First-principles data

When hexagonal Pd₆HfGe₄ (P6̄m2, No. 187) is calculated with PET-OMat-S (machine-learned potential), the isotropic shear modulus μ (Hill approximation) is 31.68 GPa, the VRH Young's modulus is 88.69 GPa, the elastic stiffness constant C11 is 190.9 GPa, the elastic stiffness constant C12 is 115.0 GPa, the elastic stiffness constant C13 is 140.2 GPa and the elastic stiffness constant C33 is 155.4 GPa. We ran PBEsol on tetragonal Co₂WSi₃ (P4̄m2, No. 115) and found that its isotropic shear modulus μ (Hill approximation) is 107.6 GPa, its VRH Young's modulus is 276.9 GPa, its elastic stiffness constant C11 is 386.5 GPa, its elastic stiffness constant C12 is 109.2 GPa, its elastic stiffness constant C13 is 146.9 GPa and its elastic stiffness constant C33 is 365.3 GPa.